{"formula": "VCuFrF₆", "sg": "Imma, no. 74", "xc": "r²SCAN+U shifted to the HSE06 gap", "index of refraction for a-polarized light (589 nm)": 1.69, "index of refraction for b-polarized light (589 nm)": 1.59, "index of refraction for c-polarized light (589 nm)": 1.69}
{"formula": "PdZn₂Cl₆", "sg": "C2/c, no. 15", "xc": "r²SCAN+rVV10 shifted to the HSE06 gap", "index of refraction for b-polarized light (589 nm)": 1.78, "index of refraction for c-polarized light (589 nm)": 2.00, "n(589 nm) for E ⊥ bc": 2.05}